Calculated properties

When the (111) antifluorite disodium oxide surface is calculated with DFT-r2SCAN, the surface energy γ is 0.42 J/m².